First-principles data

- the reaction 3 Al(CH3)3(g) + 1/2 [RhCl3]2(g) + 3/2 H2(g) → Rh(s) + 3 Al(CH3)2Cl(g) + 3 CH4(g): r²SCAN+rVV10//rev-vdW-DF2 (remark: this method missed its lab check, putting depositions too far uphill) electronic reaction energy -7.49 eV, reaction free energy with each gas at 1 bar (200 °C) -7.64 eV, reaction free energy with each gas at 1 bar (300 °C) -7.72 eV, reaction free energy with each gas at 1 bar (400 °C) -7.79 eV
- reaction Co(EtCp)2(g) + 2 SiH2I2(g) → CoSi2(s) + 2 cyclo[C(CHCH3)CHCHCHCH](g) + H2(g) + 4 HI(g): r²SCAN+rVV10//rev-vdW-DF2 (remark: this method missed its lab check, putting depositions too far uphill) electronic reaction energy 3.56 eV, reaction free energy with each gas at 1 bar (200 °C) 0.58 eV, reaction free energy with each gas at 1 bar (300 °C) 0.06 eV, reaction free energy with each gas at 1 bar (400 °C) -0.47 eV
- reaction Ru(CH2CHCHCH2)(PhEt)(g) + 8/7 chd(g) → Ru(s) + PhEt(g) + 38/21 C6H6(g) + 15/7 H2(g), PhEt: ethylbenzene, chd: 1,3-cyclohexadiene: r²SCAN+rVV10//rev-vdW-DF2 (remark: this method missed its lab check, putting depositions too far uphill) electronic reaction energy -1.33 eV, reaction free energy with each gas at 1 bar (200 °C) -3.47 eV, reaction free energy with each gas at 1 bar (300 °C) -3.83 eV, reaction free energy with each gas at 1 bar (400 °C) -4.20 eV
- the reaction TiCl4(g) + 3 Al(CH3)3(g) → Al3Ti(s) + 5/2 C2H6(g) + 4 CH3Cl(g): rev-vdW-DF2 (remark: this method missed its lab check, putting depositions too far uphill) electronic reaction energy 2.33 eV, reaction free energy with each gas at 1 bar (200 °C) 2.09 eV, reaction free energy with each gas at 1 bar (300 °C) 1.99 eV, reaction free energy with each gas at 1 bar (400 °C) 1.90 eV
- the reaction MoO2I2(g) + 3 HCOOH(g) → Mo(s) + 3 CO2(g) + 2 H2O(g) + 2 HI(g): RPBE//rev-vdW-DF2 (remark: this method missed its lab check, putting depositions too far uphill) electronic reaction energy 0.47 eV, reaction free energy with each gas at 1 bar (200 °C) -1.51 eV, reaction free energy with each gas at 1 bar (300 °C) -1.87 eV, reaction free energy with each gas at 1 bar (400 °C) -2.23 eV
- TaI₅(g) + 13/4 SiH₃CH₃(g) → TaSi₂(s) + 5/4 SiI₄(g) + 13/4 H₂(g) + 13/4 CH₄(g): RPBE//rev-vdW-DF2 (remark: this method missed its lab check, putting depositions too far uphill) electronic reaction energy -2.15 eV, reaction free energy with each gas at 1 bar (200 °C) -3.68 eV, reaction free energy with each gas at 1 bar (300 °C) -4.00 eV, reaction free energy with each gas at 1 bar (400 °C) -4.32 eV
- reaction Ir(CH2CHCH2)3(g) + 3/2 chd(g) → Ir(s) + 3/2 C6H6(g) + 3 CH3CHCH2(g), chd: 1,3-cyclohexadiene: optB88-vdW//rev-vdW-DF2 (remark: this method missed its lab check, putting depositions too far uphill) electronic reaction energy -2.62 eV, reaction free energy with each gas at 1 bar (200 °C) -4.41 eV, reaction free energy with each gas at 1 bar (300 °C) -4.77 eV, reaction free energy with each gas at 1 bar (400 °C) -5.12 eV
- reaction 2 MoOCl4(g) + 7/2 SiH3N(CH3)2(g) → MoSi2(s) + MoO2Cl2(g) + 3/2 SiCl4(g) + 7/2 CH3NCH2(g) + 7 H2(g): RPBE//rev-vdW-DF2 (remark: this method missed its lab check, putting depositions too far uphill) electronic reaction energy -0.75 eV, reaction free energy with each gas at 1 bar (200 °C) -5.80 eV, reaction free energy with each gas at 1 bar (300 °C) -6.68 eV, reaction free energy with each gas at 1 bar (400 °C) -7.57 eV
- reaction NiCp(NO)(g) + 2 SiH3CH3(g) → NiSi2(s) + CpH(g) + HCHO(g) + 3/2 H2(g) + CH3(g) + NH3(g): r²SCAN+rVV10//rev-vdW-DF2 (remark: this method missed its lab check, putting depositions too far uphill) electronic reaction energy -0.62 eV, reaction free energy with each gas at 1 bar (200 °C) -2.13 eV, reaction free energy with each gas at 1 bar (300 °C) -2.44 eV, reaction free energy with each gas at 1 bar (400 °C) -2.75 eV
- reaction Sc(acac)3(g) + 3 [Al(CH3)2Cl]2(g) → Al3Sc(s) + 3 Al(acac)Cl2(g) + 4 CH3CCH(g) + 10 H2(g), acac: acetylacetonate: r²SCAN+rVV10//rev-vdW-DF2 (remark: this method missed its lab check, putting depositions too far uphill) electronic reaction energy 15.06 eV, reaction free energy with each gas at 1 bar (200 °C) 5.85 eV, reaction free energy with each gas at 1 bar (300 °C) 4.32 eV, reaction free energy with each gas at 1 bar (400 °C) 2.79 eV
- reaction Cu(acac)2(g) + 2 [AlCl3]2(g) + 4 H2(g) → CuAl2(s) + 2 Al(acac)Cl2(g) + 8 HCl(g), acac: acetylacetonate: r²SCAN+rVV10//rev-vdW-DF2 (remark: this method missed its lab check, putting depositions too far uphill) electronic reaction energy 4.95 eV, reaction free energy with each gas at 1 bar (200 °C) 2.81 eV, reaction free energy with each gas at 1 bar (300 °C) 2.37 eV, reaction free energy with each gas at 1 bar (400 °C) 1.94 eV
- gas-to-solid reaction forming one NbSi₂(s) from NbI₅(g) and 13/4 Si₃H₈(g), with 5/2 SiH₂I₂(g) and 21/4 SiH₄(g) as by-products: r²SCAN+rVV10//rev-vdW-DF2 (remark: this method missed its lab check, putting depositions too far uphill) electronic reaction energy -2.64 eV, reaction free energy with each gas at 1 bar (200 °C) -4.34 eV, reaction free energy with each gas at 1 bar (300 °C) -4.66 eV, reaction free energy with each gas at 1 bar (400 °C) -4.96 eV
- reaction Ta(N(CH3)2)5(g) + 3/2 [AlCl3]2(g) + 2 H2(g) → Al3Ta(s) + 5 CH3NCH2(g) + 9 HCl(g): RPBE//rev-vdW-DF2 (remark: this method missed its lab check, putting depositions too far uphill) electronic reaction energy 13.96 eV, reaction free energy with each gas at 1 bar (200 °C) 6.19 eV, reaction free energy with each gas at 1 bar (300 °C) 4.76 eV, reaction free energy with each gas at 1 bar (400 °C) 3.33 eV